DFT results

Compound	Case	Theory	Remark	log10(r/s⁻¹) for barrier crossing per vacant site from the gas at 1 Torr and 25 °C	log10(r/s⁻¹) for barrier crossing per vacant site from the gas at 1 Torr and 250 °C	log10(r/s⁻¹) for barrier crossing per vacant site from the gas at 1 Torr and 600 °C	Common logarithm of the rate coefficient in s⁻¹ for crossing the barrier from the adsorbed state at 25 °C	Common logarithm of the rate coefficient in s⁻¹ for crossing the barrier from the adsorbed state at 250 °C	Common logarithm of the rate coefficient in s⁻¹ for crossing the barrier from the adsorbed state at 600 °C
hydroxylated α-cristobalite SiO$_2$(101) (4.9 OH/nm², single silanols)	etch step (*O)SiF2(CH3) + H2O(g) → *OH + SiF2(CH3)(OH)(g) (H2O breaking the last Si-O back bond), lateral cell size: 1.63 nm²	transition-state theory on HSE06-D3(BJ)//r2SCAN+rVV10 with a ωB97M-V cluster correction	r2SCAN+rVV10 missed its lab check on barriers	-15.2	-8.1	-4.2	-14.8	-3.5	2.5